We ran SevenNet-l3i5 (machine-learned potential) on Zn8Al [No. 139] (remark: without LO-TO splitting) and found that its top zone-centre optical mode is 215 1/cm. We ran GGA-PBEsol on CdGeN2 [I-42d] (-0.8% biaxial strain in the (001) plane) and found that its volume is 13.0 Å³ per atom. When PbGe8Si3 [P3m1] (+0.75% shear strain between [1-100] and [11-20]) is calculated with GFN1-xTB (tight binding) (remark: without LO-TO splitting), the top zone-centre optical mode is 372 1/cm. We ran GGA-PBEsol on Rb2NbSeCl5 [No. 107] and found that its m_h* (harmonic average over directions) is 1.246 m0, its G_H is 6.62 GPa, its E_VRH is 16.99 GPa, its elastic modulus C11 is 25.06 GPa and its elastic modulus C12 is 6.08 GPa. When ordered Sn0.5Ge0.5 [No. 44] (+1.12% [010]/[100] shear strain) is calculated with PET-MAD-S 1.6+D3(BJ) (machine-learned potential), the strain energy E_s is 0.180 meV atom⁻¹ and the stress in shear is 0.220 GPa. We ran HSE on spinel cadmium indate [No. 227] (under biaxial strain of +2% in the (110) plane) and found that its theoretical minimum direct band gap is 2.435 eV. When ZnTlAlS4 [No. 82] is calculated with PET-OMAD-S (machine-learned potential), the elastic modulus C44 is 27.14 GPa, the Poisson's ratio ν_H in the Hill approximation is 0.263, the v_L (polycrystal) is 3.860 km s⁻¹, the polycrystalline transverse sound velocity is 2.188 km s⁻¹ and the θ_D from the mean sound velocity is 258.2 K. When MnPt2Ga [No. 225] is calculated with LDA, the theoretical band gap is 0.00 eV. When Si3C2 [No. 8] (under biaxial strain of -0.8% in the (001) plane) is calculated with r²SCAN, the cell parameter a is 17.83 Å, the b lattice parameter is 2.916 Å, the c is 4.694 Å, the ρ_calc is 3.049 g/cm³, the average distance from each atom to its closest neighbor is 1.847 Å and the shortest Si–neighbor distance in the first coordination shell is 1.832 Å. We ran HSE on In3BSbAs3 [No. 38] and found that its volume is 25.6 Å³ per atom. We ran LDA on CoAl3 [Cmcm] (on the lattice of AgAl3) and found that its DOS near E_F (about ±0.2 eV) is 0.531 states/eV per atom. When HfRu4Zn2Ge [No. 123] is calculated with r²SCAN, the ΔH_f is -0.32 eV per atom.